Simulation summary

In experiments on GaAs (F-43m), the bulk modulus is 75.4 GPa (single crystal, 298 K, from single-crystal elastic constants). Calculations on zinc-blende GaAs with PBE+D3(BJ) yield an incompressibility of 69 GPa.

When GeO2 (rutile, P42/mnm) at ambient pressure is measured, the bulk modulus is 258 GPa (K' assumed 7). With r2SCAN, we obtain for rutile GeO<sub>2</sub> (P4<sub>2</sub>/mnm) (pressurized to 5 GPa) an incompressibility of 279 GPa.

Calculations on Sn<sub>4</sub>S<sub>7</sub>Se (P3m1) with PET-OMat-S+D3(BJ) (machine-learned potential) yield an incompressibility of 36 GPa.

When CdS (P63mc) is measured, the bulk modulus is 64.3 GPa. With PET-OMat-S (machine-learned potential), we obtain for cubic CdS (F-43m) an incompressibility of 54 GPa.

Calculations on Cd<sub>2</sub>HgZn<sub>2</sub>S<sub>5</sub> (Cm) with PET-MAD-S 1.6 (machine-learned potential) yield an incompressibility of 64 GPa.

Experiment gives Pd (Fm-3m) a bulk modulus of 189 GPa (fcc). Calculations on Pd (Fm-3m) with r2SCAN yield an incompressibility of 186 GPa.

With r2SCAN, we obtain for ScGaO3 (P63cm) an incompressibility of 198 GPa.

Experiment gives unstrained NiAl (Pm-3m) a bulk modulus of 166 GPa. With CHGNet 0.3.0 (machine-learned potential), we obtain for B2 NiAl (fixed IrAl cell) an incompressibility of 87 GPa.